Simulation summary

gaseous Mo(MeCp)2 (name: bis(methylcyclopentadienyl)molybdenum) was studied in ωB97M-V//ωB97X-D3(BJ), where its adiabatic EA equals 0.38 eV. gaseous Cr(CO)4(PMe3) (name: tetracarbonyl(trimethylphosphine)chromium) was studied in ωB97M-V//ωB97X-D3(BJ) (remark: not checked against measurements), where its adiabatic EA equals 1.34 eV and its vertical detachment energy of the anion equals 1.79 eV.